{"compound": "SiC₃", "space_group": "No. 9", "method": "PET-OMat-S (machine-learned potential)", "ΔHf [eV/atom]": 0.6}
{"compound": "PtPdGeSi", "space_group": "No. 31", "method": "MACE-MPA-0 (machine-learned potential)", "isotropic aggregate VS [km s⁻¹]": 2.183, "θD from the mean sound velocity [K]": 291.0}
{"compound": "ZrN", "space_group": "Cmcm", "system": "C substituting for N, under -1.5% of biaxial strain in the (11-20) plane, 25% C", "method": "rev-vdW-DF2", "N(E) within ~0.4 eV of EF [states/eV per atom]": 0.261}
{"compound": "NbTi₂Hf₂C₄N", "space_group": "No. 44", "method": "PBE", "N(E) within ~0.4 eV of EF [states/eV per atom]": 0.254}
{"compound": "ordered AlP₀.₅As₀.₅(112̄0) surface", "space_group": "No. 166", "system": "9.1 Å film", "method": "PBE", "avg. NN distance rNN [angstrom]": 2.493, "extent of the slab's atomic coordinates along the surface normal [angstrom]": 7.504, "minimum atomic pair distance r_min [angstrom]": 2.439}
{"compound": "ZrTiSi4", "space_group": "Amm2", "system": "(010) surface, 7.2 Å film", "method": "PBE", "work function [eV]": 4.4}
{"compound": "ordered K₀.₅Na₀.₅H(110) surface", "space_group": "No. 123", "system": "15.4 Å film", "method": "PBEsol", "electron affinity (EA) [eV]": 1.1}
{"compound": "BaSrPb2", "space_group": "Pm", "method": "PBE", "N(E) within ~0.4 eV of EF [states/eV per atom]": 0.478, "excess enthalpy over a mechanical mixture of Cmcm BaPb and Cmcm SrPb [meV per atom]": 4.214}
{"compound": "bcc Fe(001) surface", "system": "10.1 Å film", "measured": "Fe (bcc, Im-3m): mean surface energy = 2.1 J/m²", "method": "PBEsol", "E_surf [J/m²]": 3.0}
{"compound": "TaCrO₄", "space_group": "No. 119", "method": "r2SCAN", "net spin moment [Bohr magnetons per atom]": 0.5}
{"compound": "ordered Ga₀.₇₅Al₀.₂₅As(010) surface", "space_group": "No. 8", "system": "7.9 Å film", "method": "PBE", "electron affinity (EA) [eV]": 3.7}
{"compound": "Hf₃WSe₈", "space_group": "No. 25", "method": "vdW-DF-cx", "N(E) within ~0.4 eV of EF [states/eV per atom]": 0.432}